r2SCAN with HSE06 band edges gives a V5Si3/Si(110) Schottky junction, with Pt segregation (remark: this method failed its lab check) an electron barrier of 0.76 eV and a hole barrier of 0.36 eV.
r2SCAN+rVV10 with HSE06 band edges predicts that a film of Au(111) on LaScO3(001) (orthorhombic perovskite structure) has an electron barrier of 3.32 eV.
r2SCAN+rVV10 with HSE06 band edges predicts that Cmcm ZrSi2(010) on Pnma NaMgF3(010) (remark: this method failed a lab check: a barrier's change between two metals on one substrate) has an electron barrier of 1.49 eV and a hole barrier of 8.12 eV.
r2SCAN+rVV10 with HSE06 band edges predicts that P63/mmc Mo2GaC(0001) on 4H SiC(0001)A (remark: this method failed a lab check: a barrier's change between two metals on one substrate) has an electron barrier of 1.51 eV and a hole barrier of 1.64 eV.
r2SCAN+rVV10 with HSE06 band edges gives monolayer MoTe2 in contact with Bi(0001) (remark: this method failed a lab check: a barrier's change between two contacts, against spectra) an electron barrier of 0.321 eV and a hole barrier of 1.055 eV.
r2SCAN with HSE06 band edges predicts that a V3Rh/Cd2SeTe(001) Schottky junction (remark: this method failed its lab check) has an electron barrier of 0.13 eV and a hole barrier of 0.97 eV.
r2SCAN+rVV10 with HSE06 band edges predicts that Pnma ZrGe(010) on Pnma YAlO3(001) (remark: this method failed a lab check: a barrier's change between two metals on one substrate) has an electron barrier of 2.91 eV and a hole barrier of 4.45 eV.
r2SCAN with HSE06 band edges predicts that a Ru/InGaAs2(001) Schottky junction (remark: this method failed a lab check: a barrier's change between two contacts on one III–V crystal; this method failed a lab check: a barrier's change between two nitrides or other such compounds on Si or Ge) has an electron barrier of -0.08 eV and a hole barrier of 0.60 eV.
r2SCAN with HSE06 band edges gives a VNi2/InGaP2(001) Schottky junction (remark: this method failed its lab check) an electron barrier of 0.86 eV and a hole barrier of 0.87 eV.
r2SCAN+rVV10 with HSE06 band edges predicts that Ta2C(01-11)/YScO3(001) (remark: this method failed a lab check: a barrier's change between two metals on one substrate) has an electron barrier of 2.41 eV and a hole barrier of 3.90 eV.
r2SCAN with hybrid band edges predicts that monolayer WS2 covered by a-Si0.7Zn0.3O1.7 (remark: a learned potential made the glass; this method failed its lab check) has an electron barrier of 1.746 eV and a hole barrier of 3.765 eV.
r2SCAN+rVV10 with HSE06 band edges gives monolayer WSSe (S side down) in contact with In(101) (remark: this method failed a lab check: a barrier's change between two contacts, against spectra) an electron barrier of 0.184 eV and a hole barrier of 1.746 eV.
r2SCAN with HSE06 band edges gives a ZrSi/GaAs(110) Schottky junction (remark: this method failed a lab check: a barrier's change between two contacts on one III–V crystal; this method failed a lab check: a barrier's change between two nitrides or other such compounds on Si or Ge) an electron barrier of 0.75 eV and a hole barrier of 0.48 eV.
HSE06 hybrid DFT gives TiSi(101)/Si(001) interface with Te substituted for Si (1.69×10¹⁴ per cm²) (remark: a nearly equal site gives another shift; a lone dopant may differ; an idealized interface; the same calculation in r2SCAN failed its lab check) an electron barrier of 0.56 eV and a hole barrier of 0.60 eV.
r2SCAN+rVV10 with HSE06 band edges predicts that Zr9S2(001)/Cu2HgSiTe4(001) (remark: this method failed a lab check: a barrier's change between two metals on one substrate) has an electron barrier of 0.45 eV and a hole barrier of 0.24 eV.
r2SCAN+rVV10 with HSE06 band edges gives P-6m2 ZrTe(10-10) on I-42d CuInS2(110) (remark: this method failed a lab check: a barrier's change between two metals on one substrate) an electron barrier of 0.41 eV and a hole barrier of 0.77 eV.
r2SCAN+rVV10 with HSE06 band edges predicts that Pt(001) on BN(110) (zinc blende structure) has an electron barrier of 3.31 eV.
r2SCAN+rVV10 with HSE06 band edges gives a film of Ni(111) on Al2O3(100) (β-gallia structure) an electron barrier of 2.67 eV. When Ni on Al2O3 is measured, the Schottky barrier for electrons is 3.5 eV (approximate, MOCVD film on GaN, reverse bias -1 V, thermal I-V activation energy).
r2SCAN+rVV10 with HSE06 band edges predicts that a film of Pt(111) on LiTaO3(10−10) (lithium niobate structure) has an electron barrier of 2.07 eV.
r2SCAN+rVV10 with HSE06 band edges gives PtSb(10-10)/RuSi(110) (remark: this method failed a lab check: a barrier's change between two metals on one substrate) an electron barrier of 0.43 eV and a hole barrier of 0.27 eV.
r2SCAN+rVV10 with HSE06 band edges gives a film of Bi(0001) on C(111) (diamond structure) an electron barrier of 3.66 eV.
r2SCAN+rVV10 with HSE06 band edges predicts that TiAl(001)/InN(10-10) (remark: this method failed a lab check: a barrier's change between two metals on one substrate) has an electron barrier of -0.82 eV and a hole barrier of 1.50 eV.
r2SCAN with HSE06 band edges predicts that TiN on GaSb(110) (remark: this method failed a lab check: a barrier's change between two contacts on one III–V crystal; this method failed a lab check: a barrier's change between two nitrides or other such compounds on Si or Ge) has an electron barrier of 0.51 eV and a hole barrier of 0.03 eV.
r2SCAN with HSE06 band edges gives an YH2/Ge(111) Schottky junction (remark: this method failed its lab check) an electron barrier of 0.43 eV and a hole barrier of 0.22 eV.